First-principles data

Formula & System & Theory & Remark & Result \\
\hline
bare β-Si3N4(0001) & surface N atom (bonded to 2 Si, and to Si of the adsorbate; 0.2 Å below the adsorbate-free surface's top heavy atom; one of 2 alike) beside reacted trisilylamine (split into H6NSi3 (on N and Si) and 3 × H (on Si)), coverage 0.67 per nm² & r²SCAN ΔSCF on r²SCAN+rVV10 geometries & its lab check passed, but had no case like this; the surface is metastable, as it has a lower form; other products may be lower & core-level N 1s binding energy (from the vacuum level of the adsorbate-free surface, calibrated to one measured line) 403.91 eV; core-level N 1s binding-energy shift (relative to the substrate's own line) 1.27 eV; initial-state part of the N 1s shift (relative to the substrate's own line) 1.35 eV; final-state (screening) part of the N 1s shift (relative to the substrate's own line) -0.08 eV \\
fluorinated monoclinic HfO2(-111), with 18.3 F per nm² & N atom (bonded to 2 C and Ta; N-C 1.45 Å, N-Ta 2.04 Å) of intact adsorbed Ta(NMe2)5, coverage 0.76 per nm² & r²SCAN ΔSCF on r²SCAN+rVV10 geometries & its lab check passed, but had no case like this; the surface is metastable, as it has a lower form; a bond of the surface opens & core-level N 1s binding energy (from the vacuum level of the adsorbate-free surface, calibrated to one measured line) 405.85 eV \\